Simulation summary

formula	theory	remark	result	experiment
orthorhombic K2PtS2(001) grown on triclinic CaGe2O5(10-1)	r2SCAN+rVV10 with HSE06 band edges	-	VBO (K2PtS2 − CaGe2O5) 2.52 eV; CBO (K2PtS2 − CaGe2O5) 0.25 eV	-
Rh on GaAs(110)	r2SCAN with HSE06 band edges	this method failed a lab check: a barrier's change between two contacts on one III–V crystal; this method failed a lab check: a barrier's change between two nitrides or other such compounds on Si or Ge	electron barrier height 0.80 eV; hole barrier height 0.43 eV	Rh on GaAs: Schottky barrier for electrons = 0.9 eV (300 K, n-type, highest reported value)
junction between SrTi0.5Zr0.5O3 and CaTi0.25Zr0.75O3 on SrTiO3(001)	a dielectric-dependent hybrid + SOC	this method failed a lab check: barrier for electrons	CBO (CaTi0.25Zr0.75O3 − SrTi0.5Zr0.5O3) 0.181 eV	-
bilayer with PtSTe on top of WSe2	r2SCAN+rVV10 with HSE06 band edges	-	CBO (PtSTe − WSe2) -0.240 eV	-
P63mc BeO(11-20) on Im-3m Mo(100)	r2SCAN+rVV10	an idealized interface; this method failed its lab check	clamped-ion interfacial 1/C -0.4 m²/F; additional equivalent oxide thickness (EOT) with clamped ions -0.2 angstrom	-
crystalline Ti3Nb/ZrO2, with 4.5 interfacial O atoms per nm²	r2SCAN with HSE06 band edges	a learned potential made the glass; doubtful	hole barrier height 4.255 eV	-
GaAs(001) covered by LaPb3	DFT-r2SCAN	-	interfacial energy -0.16 J/m²	-
junction between β-AlGaO3 and β-Ga0.75Al1.25O3 on β-AlGaO3(010)	a dielectric-dependent hybrid + SOC	-	CBO (β-Ga0.75Al1.25O3 − β-AlGaO3) 0.203 eV; calculated band gap Eg of β-AlGaO3 6.405 eV; calculated band gap Eg of β-Ga0.75Al1.25O3 6.672 eV	-
AlSb(001) covered by Ni	r2SCAN with HSE06 band edges	this method failed a lab check: a barrier's change between two contacts on one III–V crystal; this method failed a lab check: a barrier's change between two nitrides or other such compounds on Si or Ge	electron barrier height 0.98 eV; hole barrier height 0.60 eV	-
YSe on 3C-SiC(110)	r2SCAN with HSE06 band edges	this method failed its lab check	electron barrier height 0.68 eV; hole barrier height 1.54 eV	-
Pt3Sb/Al2O3	DFT-r2SCAN	a learned potential made the glass; this method failed a lab check: effective work function on HfO₂	effective work function of the metal on the dielectric 4.973 eV	-
largely disordered NiY/ZrO2, with 7 interfacial O atoms per nm²	DFT-r2SCAN	a learned potential made the glass; this method failed its lab check	effective work function of the metal on the dielectric 3.712 eV	-